Computed values

MnSrF$_6$ in P-31c was studied in r²SCAN+U, where its NN Mn–F separation equals 1.81 Å and its NN Sr–F separation equals 2.45 Å.
In$_3$CuCa$_3$Si$_2$ in P-62m was studied in r²SCAN, where its B$_0$ equals 59 GPa.
AuCuCaGe$_2$ in I-4m2 was studied in r²SCAN, where its closest Ge–Ge contact distance equals 2.45 Å, its NN Au–Ge separation equals 2.54 Å, its NN Cu–Ge separation equals 2.54 Å and its NN Ca–Ge separation equals 3.25 Å.
Within r²SCAN, Sn$_2$NiSr in R-3m is found to have a heat of formation of -0.47 eV/atom.
Within r²SCAN shifted to the HSE06 gap, Mo$_2$SmO$_7$F in P2/c is found to have a refractive index in the long-wavelength limit of 1.99, an electronic contribution to the dielectric constant of 3.95, a RI at 589 nm of 2.04, a birefringence Δn at long wavelengths of 0.023, a Δn(589 nm) of 0.030 and an Abbe no. of 25.
Sn$_{12}$Pd$_4$Ca in Im-3 was studied in r²SCAN, where its electronic density of states at the Fermi level N(E$_F$) equals 0.45 per eV per atom.
Within r²SCAN+rVV10, K₂Se₄SiZn in #70 is found to have a ΔE(VB1–VB2) of 0.00 eV.
C$_{10}$H$_9$Cl$_2$N$_3$Zn in P-1 was studied in r²SCAN+rVV10 shifted to the HSE06 gap, where its direct absorption onset at α = 1 μm⁻¹ equals 3.93 eV, its theoretical absorption threshold measured from the band-gap energy equals 0.04 eV, its direct absorption onset at α = 10 μm⁻¹ equals 3.97 eV, its optical absorption coefficient for vertical transitions at a wavelength of 589 nm equals 0.00 per μm and its limiting efficiency of a 0.5-micrometre-thick solar cell based on the direct absorption spectrum equals 0.1 %.
Pt$_4$ScCa$_2$Si$_3$ in P-4m2 was studied in r²SCAN, where its real permittivity ε′ at 633 nm equals -2.6 and its ε$_2$ at 633 nm equals 9.6.
InCaSrN in Cmcm was studied in r²SCAN, where its spectral reflectance R(λ) at 450 nm equals 41 %, its spectral reflectance R(λ) at 550 nm equals 39 %, its spectral reflectance R(λ) at 633 nm equals 36 % and its spectral reflectance R(λ) at 650 nm equals 37 %.
Within r²SCAN+rVV10, PuY$_2$K$_3$S$_6$ in C2/m is found to have a magnetic moment of 0.42 Bohr magnetons per atom.
Within r²SCAN+rVV10, La$_9$Sb$_5$O$_5$ in P4/n is found to have a spectral reflectance R(λ) at 450 nm of 33 %, a spectral reflectance R(λ) at 550 nm of 34 %, a spectral reflectance R(λ) at 633 nm of 32 % and a spectral reflectance R(λ) at 650 nm of 31 %.
Within r²SCAN+rVV10, Ta$_4$CsS$_8$ in R-3m is found to have an interband contribution to ε$_2$ at 3 eV of 1.7 and an interband contribution to ε$_2$ at 5 eV of 3.6.
lanthanum iron oxide (LaFeO$_3$) in P4mm was studied in r²SCAN+U, where its ΔE$_{hull}$ equals 69 meV atom⁻¹ and its theoretical density equals 6.65 g cm⁻³. Measurements on LaFeO3 (orthorhombic perovskite, Pbnm setting, Pnma) find a density of 6.656 g/cm³ (X-ray density).
Within r²SCAN, Cu$_3$NiCa$_2$Sb$_4$ in P-4m2 is found to have a Sb 5p orbital occupancy per atom of 4.0 and an occupied Sb 5p band center relative to the Fermi level of -3.57 eV.
Within r²SCAN shifted to the HSE06 gap + SOC, Tl3BiS3 in P21/m is found to have a refractive index at 589 nm at 10° to the c axis of 4.30, a refractive index (589 nm, nearly ⊥ bc plane) of 4.34 and a real part of the refractive index for E ∥ b at 589 nm of 4.37.